Computed values

formula; symmetry; theory; result
BaPd4Pt; Cmmm; r²SCAN; states at the Fermi level 0.84 per eV per atom
Cu2S3Ti; Cmc21, orthorhombic; r²SCAN; "electrons per atom (filled shells, Cu 3d) 9.7; band centre from the valence band top (filled shells, Cu 3d) -2.16 eV; electrons per atom (filled shells, Ti 3d) 2.7; band centre from the valence band top (filled shells, Ti 3d) -2.96 eV; electrons per atom (filled shells, S 3p) 4.8; band centre from the valence band top (filled shells, S 3p) -4.04 eV"